First-principles data

We ran HSE on C12H18N4Se2 in C2/c, #15 and found that its calculated band gap is 3.9 eV.